Simulation summary

IrS4 (space group P21/c), at 600 K
functional: r²SCAN+rVV10
ω at 50% κph accumulation (100 nm grains): 58 cm-1
ω at 90% κph accumulation (100 nm grains): 121 cm-1